divanadium nitride [P3̄1m, No. 162], Ta solute, chemical-potential range limited by precipitation of the pure elements or by vacancies forming spontaneously, without other compounds as competing phases by optB86b-vdW on r2SCAN geometries (remark: the same calculation in r2SCAN missed its lab check) -> equilibrium E_a for V-vacancy-assisted diffusion from the ground-state site, V-rich 5.42 eV, equilibrium activation energy for diffusion by the V vacancy mechanism, relative to its most stable site (N-rich limit) 3.78 eV